Simulation summary

tetragonal K<sub>3</sub>TaO<sub>8</sub> in I-42m, no. 121, +1.5% (001) biaxial strain, out-of-plane dimension fixed by r²SCAN => lowest optical phonon at the zone centre (negative if imaginary) 39.87 cm⁻¹, mean electronic relative permittivity 2.562, long-wavelength refractive index (mean over directions) 1.601, birefringence (extraordinary less ordinary index) 0.017